Simulation summary

Formula; Space group; Case; Functional; Remark; Result
TaPd2; Immm; (100) surface plane, 5.7 Å thick; rev-vdW-DF2; -; E_vac − E_F 4.54 eV
HfZr3Sn2N2; P3m1; neutral N vacancy (next to 3 Hf and 3 Zr), 32-atom cell, from the pure elements; HSE06; doubtful: it includes the strain energy of another functional's geometry; ΔE_f 3.36 eV
Y6Cu6InGe2; C2/m; -; r2SCAN; -; "DOS within ~0.4 eV of E_F 0.577 states/eV per atom; formation energy referenced to the Cmmm phases of Y2Cu2Ge and Y2Cu2In 2.166 meV/atom"
Sn3PtS5Se3; P3m1; aluminum incorporated on the tin sublattice (site 2 of 3), 1 in every 9 substituted; r2SCAN+D3(BJ); -; "cell parameter a 3.686 Å; unit-cell edge length c 22.75 Å; average bond length at the dopant site (6 nearest neighbors) 2.457 Å; relative change in volume per atom -3.737 %"
Rb2Mg3GeP4; C222; sulfur incorporated on the phosphorus sublattice, 1 in every 16 substituted; PBEsol; doubtful: the cell isn't fully relaxed; substitution energy -1.11 eV
Ir3Sn; P4/mmm; -; r2SCAN-L; -; DOS within ~0.4 eV of E_F 0.999 states/eV per atom
CaAlSi; I4_1md; (100) surface plane, 12.6 Å thick; r2SCAN+D3(BJ); -; DOS within ~0.2 eV of E_F 0.368 states/eV per atom
Ta3MoS6Se2; Imm2; bismuth incorporated on the tantalum sublattice (next to 4 S and 2 Se), 1 in every 6 substituted; r2SCAN+D3(BJ); doubtful: the cells may differ in a second way, such as a distortion that only some of them made, so their differences needn't come from the stated change; DOS within ~0.4 eV of E_F 0.451 states/eV per atom
Cd2OSe; I-42d; (110) surface plane, 3.9 Å thick; r2SCAN; -; specific surface energy 0.41 J/m^2
Co2Ag2Cu; R3m; neutral Co vacancy (next to 6 Ag and 6 Co), 35-atom cell; r2SCAN; -; "avg. 1NN radial relaxation around the defect (+ outward, − inward) -0.005 Å; largest host-atom relaxation distance 0.125 Å"
BaPtZn3; Cmc2_1; -; r2SCAN+SOC; doubtful: it includes the strain energy of another functional's geometry; formation energy from the elements -0.43 eV/atom
Pt4PdNi5; P4/mmm; -; PBEsol; -; "transverse sound velocity v_t of the polycrystalline aggregate 2.570 km/s; Debye temperature from elastic constants 366.1 K"
CaCu2GeS4; I-42m; phosphorus incorporated on the sulfur sublattice, 1 in every 16 substituted; LDA; -; "M_tot per cell 0.979 μ_B; maximum site-projected spin moment 0.284 μ_B"
TaPtCu4; F-43m; Zn substituting for Cu, 1 in 16; r2SCAN; -; "cell parameter a 6.752 Å; average bond length at the dopant site (6 nearest neighbors) 2.387 Å; relative change in volume per atom 0.531 %"
Cs2PtP2; C2/c; C substituting for P, 1 in 12; r2SCAN; doubtful: it includes the strain energy of another functional's geometry; substitution energy 3.33 eV
LaIrSb; P-62m; (10-10) surface plane, 19.4 Å thick; r2SCAN; -; specific surface energy 0.88 J/m^2
CdHg4Se4Te; I-4m2; (100) surface plane, 4.4 Å thick; SCAN+rVV10; -; electron affinity (EA) 4.17 eV
SnGe3STe2Se; P1; -; r2SCAN; -; cell volume per atom 26.7 A^3/atom
EuCuOSe; P4/nmm; (100) surface plane, 5.9 Å thick; r2SCAN; -; magnetization M 1.56 μ_B/atom
Zr5TiZn6; Cmmm; (010) surface, 13.8 Å film; r2SCAN; -; E_vac − E_F 3.95 eV
B8N3P4As; Pmm2; neutral vacant boron site (site 2 of 6), relative to the pure elements, supercell of 64 atoms; PBEsol; -; ΔE_f 1.85 eV
Sc4TaP3N2; Imm2; -; MACE-MPA-0 (machine-learned potential); doubtful: the cell and its end members may not have kept one structure; formation energy referenced to the Immm phases of Sc4TaN5 and Sc4TaP5 247.1 meV/atom
In4Al4P3As5; Cm; neutral arsenic antisite on the phosphorus site (next to 3 Al and 1 In), relative to the pure elements, supercell of 32 atoms; vdW-DF2; doubtful: it includes the strain energy of another functional's geometry; ΔE_f 0.46 eV
SrZn2GeSi; I4mm; (100) surface, 4.3 Å film; r2SCAN; -; E_vac − E_F 3.36 eV
BaCaCdSb2; Cmc2_1; -; HSE06; -; "cell parameter a 4.757 Å; unit-cell edge length b 18.80 Å; unit-cell edge length c 7.474 Å; ρ 5.300 g/cc; mean NN distance 3.073 Å; minimum atomic pair distance r_min 2.867 Å"
Mg3ZnIn; C2/m; (110) surface plane, 8.1 Å thick; PBEsol; -; specific surface energy 0.79 J/m^2
Ca3TaNb3N8; R-3m; neutral Ta-on-Nb antisite, 30-atom cell, from the pure elements; r2SCAN+SOC; doubtful: it includes the strain energy of another functional's geometry; ΔE_f -0.35 eV
Pd6Cu5Ge; Immm; neutral vacant copper site (next to 8 Pd), relative to the pure elements, supercell of 24 atoms; PET-OMat-S (machine-learned potential); -; ΔE_f 0.74 eV
GaNbO4; I-4; magnesium incorporated on the gallium sublattice, 1 in every 4 substituted; vdW-DF-cx; -; "calculated largest spacing between adjacent energy levels near the Fermi level 5.041 eV; calculated HOMO-LUMO gap 0.000 eV"
TaW2Mo; Imm2; neutral tungsten antisite on the molybdenum site, 36-atom supercell; PBEsol; -; DOS within ~0.4 eV of E_F 0.420 states/eV per atom
MgCu2SiS2Se2; Fmm2; -; PBEsol+D3(BJ); -; formation energy from the elements -0.63 eV/atom
SnGe2; C2/m; -; r2SCAN; -; d_min (non-H atoms only) 2.449 Å